We ran AM05 on substitutional zinc on the germanium site in tantalum germanide TaGe₂ (No. 153) (sublattice concentration 1/18) (remark: doubtful: it includes the strain energy of another functional's geometry) and found that its energy of substitution is 0.20 eV.
We ran DFT-HSE06 on substitutional antimony on the platinum site (site 2 of 3) in platinum sulfide PtS (No. 84) (sublattice concentration 1/16) (remark: doubtful: it includes the strain energy of another functional's geometry) and found that its energy of substitution is 1.99 eV.